Calculated properties

formula  system  method  av. Ru–F bond distance [angstrom]  mean ruthenium–oxygen distance for inner-sphere water ligands [angstrom]  count of donated hydrogen bonds to outer-sphere water  number of H-bonds accepted from outer-shell waters
aqueous [RuF5(H2O)]⁻ ion  octahedral, triplet  B3LYP-D4/C-PCM with 12 explicit outer waters  1.934  1.987  2  6